First-principles data

Task: estimate the r2SCAN molecular dynamics result for one impact of a neutral 50 eV Ar atom on bare Ge(100), with buckled dimers (p(2×2)) (incident along the normal, aimed at a point 0.1 Å from the highest Ge atom, on a line that passes 0.10 Å from Ge at the top and 1.87 Å from Ge 1.6 Å below the top, slab at 0 K, depths below the host's highest atom, negative above it) (remark: one trajectory, not a mean).
Answer: potential energy gain after 33.7 fs 3.79 eV, potential energy gain after 47.5 fs 4.90 eV, potential energy gain after 62 fs 13.57 eV, potential energy gain after 102.4 fs 13.84 eV and potential energy gain after 434.3 fs 13.31 eV

Task: estimate the r2SCAN molecular dynamics result for the recoil ejection of OSiF2(OH) from the surface of rearranged form of amorphous SiO2 with free OH, then modified (added HF: 5.5 per nm²) (kick along the outward normal to the group OSiF2(OH) as a whole, which has 1 O-Si bond to the surface and whose O lies 2.54 Å below the highest atom, 1.45 nm² cell at 0 K, one trajectory after a recoil of 14.4 eV) (remark: a learned potential made the glass).
Answer: potential energy gain after 10.3 fs 1.75 eV, potential energy gain after 20.8 fs 3.59 eV, potential energy gain after 34.3 fs 6.12 eV, potential energy gain after 49.3 fs 8.58 eV, potential energy gain after 71.8 fs 10.11 eV and potential energy gain after 101.8 fs 9.39 eV

Task: estimate the r2SCAN molecular dynamics result for the recoil ejection of HfF from the surface of initially bare monoclinic HfO2(-111), then modified (O replaced by 2 F: 1.5 per nm²) (kick along the outward normal to the group HfF as a whole with ligands that it shared with its neighbours, which has 6 Hf-O and 1 F-Hf bonds to the surface and whose Hf lies 1.93 Å below the highest atom, 1.31 nm² cell at 0 K, one trajectory after a recoil of 25.41 eV).
Answer: potential energy gain after 90.25 fs 10.42 eV, potential energy gain after 108.13 fs 12.49 eV, potential energy gain after 130.89 fs 14.69 eV, potential energy gain after 155.18 fs 15.36 eV, potential energy gain after 177.11 fs 17.59 eV and potential energy gain after 205.31 fs 17.53 eV

Q: What does r2SCAN molecular dynamics give for one impact of a neutral 5 eV H atom on WSe2 (monolayer) (0° incidence, targeted 0.1 Å from the highest W, straight-line path 1.84 Å from one top-layer Se atom and 1.87 Å from another, 0 K slab, z positive into the surface from the host's highest atom) (remark: one trajectory, not a mean)?
A: The potential energy gain after 0.3 fs is -0.07 eV, the potential energy gain after 2.3 fs is -0.08 eV, the potential energy gain after 4.3 fs is 0.07 eV, the potential energy gain after 6.4 fs is 0.53 eV, the potential energy gain after 8.6 fs is 0.51 eV and the potential energy gain after 11.4 fs is 4.94 eV.

Q: What does r2SCAN molecular dynamics give for the recoil ejection of AlCl from the surface of reconstructed amorphous Al2O3 with OH, plus 0.9 HCl per nm² (kick along the outward normal to the group fragment of 1 Al and 1 Cl as a whole, which has 4 Al-O bonds to the surface and whose Al lies 2.50 Å below the highest atom, 1.11 nm² cell at 0 K, one trajectory after a recoil of 20.39 eV) (remark: a learned potential made the glass)?
A: The potential energy gain after 6.83 fs is 1.39 eV, the potential energy gain after 13.87 fs is 4.29 eV, the potential energy gain after 21.32 fs is 7.15 eV, the potential energy gain after 30.93 fs is 10.07 eV, the potential energy gain after 41.42 fs is 11.83 eV and the potential energy gain after 53.42 fs is 13.16 eV.

Task: estimate the r2SCAN molecular dynamics result for the recoil ejection of H from the surface of AlN(0001), with NH2 on three in four of the top Al atoms and NH3 on the rest (kick along the outward normal to the H atom, which has 1 H-N bond to the surface and is outermost, 1.00 nm² cell at 0 K, one trajectory after a recoil of 5.737 eV).
Answer: potential energy gain after 1.71 fs 1.60 eV, potential energy gain after 3.93 fs 3.67 eV, potential energy gain after 7.95 fs 4.68 eV, potential energy gain after 14.23 fs 4.94 eV, potential energy gain after 21.11 fs 5.08 eV and potential energy gain after 28.25 fs 5.08 eV

Task: estimate the r2SCAN molecular dynamics result for one impact of a neutral 35 eV Ar atom on reconstructed β-Si3N4(0001) surface, free of adsorbates (incident normally, aim point 0.1 Å from the uppermost atom, N, path passing top-level N at 0.10 Å and Si 0.6 Å below the top at 1.47 Å, slab at 0 K, depth is distance below the host's highest atom, negative above it) (remark: one trajectory, not a mean).
Answer: potential energy gain after 1 fs 0.00 eV, potential energy gain after 6 fs 0.22 eV, potential energy gain after 11 fs 2.04 eV, potential energy gain after 16.1 fs 8.66 eV, potential energy gain after 17.2 fs 10.21 eV and potential energy gain after 23.2 fs 13.36 eV

Task: estimate the r2SCAN molecular dynamics result for the recoil ejection of H from the surface of diamond(100)-(2×1), with one H on each dimer atom (1.01 nm² slab at 0 K, outermost H with 1 bond to substrate C, launched at 4.908 eV along the outward normal, single run).
Answer: potential energy gain after 1.88 fs 1.71 eV, potential energy gain after 4.46 fs 3.51 eV, potential energy gain after 8.46 fs 4.24 eV and potential energy gain after 14.17 fs 4.46 eV

Task: estimate the r2SCAN molecular dynamics result for one impact of a neutral 25 eV O atom on bare Ru(0001) (incident along the normal, aimed at a point 0.1 Å from the highest Ru atom, on a line that passes 0.10 Å from Ru at the top and 1.48 Å from Ru 2.0 Å below the top, slab at 0 K, depths below the host's highest atom, negative above it) (remark: the pseudopotentials make the closest collision's repulsion too high; one trajectory, not a mean).
Answer: potential energy gain after 22.3 fs 0.48 eV, potential energy gain after 67.6 fs 7.43 eV and potential energy gain after 109.6 fs 7.29 eV

Q: What does r2SCAN molecular dynamics give for the recoil ejection of TiF from the surface of bare TiN(100) + 8.4 F/nm² (10.97 eV center-of-mass recoil of TiF along the outward normal, with its Ti atom 1.77 Å below the highest atom and 5 Ti-N bonds to the substrate, cell area 0.71 nm², T = 0 K, one trajectory)?
A: The potential energy gain after 85.65 fs is 5.91 eV, the potential energy gain after 102.09 fs is 6.71 eV, the potential energy gain after 121.74 fs is 7.47 eV, the potential energy gain after 144.2 fs is 8.11 eV and the potential energy gain after 169.46 fs is 8.02 eV.

Q: What does r2SCAN molecular dynamics give for the recoil ejection of Mo from the surface of initially bare Mo(100), then modified (added S: 10.1 per nm²) (kick along the outward normal to the Mo atom, which has 9 Mo-Mo and 4 Mo-S bonds to the surface and lies 1.56 Å below the highest atom, 0.79 nm² cell at 0 K, one trajectory after a recoil of 11.1 eV)?
A: The potential energy gain after 107.43 fs is 7.14 eV, the potential energy gain after 132.28 fs is 7.79 eV, the potential energy gain after 157.76 fs is 8.31 eV, the potential energy gain after 187.49 fs is 8.69 eV and the potential energy gain after 221.46 fs is 8.33 eV.

Task: estimate the r2SCAN molecular dynamics result for the recoil ejection of SiI from the surface of H-passivated Si(100)-2×1 (one H on every dimer atom) after H-to-I exchange at an areal density of 1.7 nm⁻² (individual trajectory after a 31.24 eV surface-normal kick toward the vacuum on SiI as a whole, linked to the slab by 3 Si–Si bonds, its Si located 2.28 Å below the uppermost atom, 1.18 nm² cell at 0 K).
Answer: potential energy gain after 62.64 fs 7.91 eV and potential energy gain after 72.18 fs 8.72 eV

Q: What does r2SCAN molecular dynamics give for one impact of a neutral 35 eV Ar atom on clean MgO(100) surface (incident along the normal, aimed at a point 0.1 Å from the middle of the widest gap between the top atoms, on a line that passes 1.40 Å from O at the top and 1.45 Å from Mg at the top, slab at 0 K, depths below the host's highest atom, negative above it) (remark: the total energy wasn't well conserved; one trajectory, not a mean)?
A: The potential energy gain after 30.1 fs is 15.10 eV, the potential energy gain after 44.3 fs is 20.25 eV, the potential energy gain after 125 fs is 21.97 eV, the potential energy gain after 152.3 fs is 16.60 eV, the potential energy gain after 186 fs is 14.73 eV and the potential energy gain after 207.9 fs is 12.05 eV.

Task: estimate the r2SCAN molecular dynamics result for the recoil ejection of NH from the surface of a-Si2N2O bearing 1.7 NH2, 3.4 OH and 3.4 NH per nm² (10.66 eV center-of-mass recoil of NH along the outward normal, with its N atom 1.94 Å below the highest atom and 2 N-Si bonds to the substrate, cell area 1.18 nm², T = 0 K, one trajectory) (remark: a learned potential made the glass).
Answer: potential energy gain after 73.3 fs 7.50 eV and potential energy gain after 87.17 fs 6.94 eV

Q: What does r2SCAN molecular dynamics give for the recoil ejection of O from the surface of bare wurtzite ZnO(10-10) (kick along the outward normal to the O atom, which has 4 O-Zn bonds to the surface and lies 0.99 Å below the highest atom, 1.34 nm² cell at 0 K, one trajectory after a recoil of 8.016 eV)?
A: The potential energy gain after 57.2 fs is 6.47 eV and the potential energy gain after 74.89 fs is 6.75 eV.

Q: What does r2SCAN molecular dynamics give for the recoil ejection of Cl from the surface of Cl/Al(110) at a coverage of 1.1 atoms/nm² (0.90 nm² slab at 0 K, outermost Cl with 1 bond to substrate Al, launched at 4.867 eV along the outward normal, single run) (remark: the fragment may still share charge with the slab where its flight was stopped)?
A: The potential energy gain after 10.24 fs is 0.74 eV, the potential energy gain after 22.39 fs is 1.66 eV, the potential energy gain after 36.6 fs is 2.39 eV, the potential energy gain after 50.4 fs is 2.91 eV, the potential energy gain after 69.62 fs is 3.45 eV and the potential energy gain after 91.81 fs is 3.83 eV.

Q: What does r2SCAN molecular dynamics give for the recoil ejection of Cl from the surface of MoS2 monolayer with 2.9 added Cl atoms/nm² (individual trajectory of chlorine recoiling perpendicularly outward from 4.29 Å below the slab's highest atom, initial kinetic energy 4.789 eV, 2 Cl–Mo bonds to the surface, 0 K, 1.40 nm² cell)?
A: The potential energy gain after 125.3 fs is 3.61 eV, the potential energy gain after 159.27 fs is 3.75 eV, the potential energy gain after 193.25 fs is 3.70 eV, the potential energy gain after 227.22 fs is 3.74 eV, the potential energy gain after 265.44 fs is 3.85 eV and the potential energy gain after 307.9 fs is 3.94 eV.

Task: estimate the r2SCAN molecular dynamics result for one impact of a neutral 25 eV He atom on bare W(100) (incident along the normal, on a line that passes 1.18 Å from W at the top and 1.79 Å from W at the top, slab at 0 K, depths below the host's highest atom, negative above it) (remark: one trajectory, not a mean).
Answer: potential energy gain after 0.4 fs 0.05 eV, potential energy gain after 2.3 fs 0.18 eV, potential energy gain after 4.1 fs 0.50 eV, potential energy gain after 6 fs 1.46 eV, potential energy gain after 8 fs 5.63 eV and potential energy gain after 10.3 fs 8.11 eV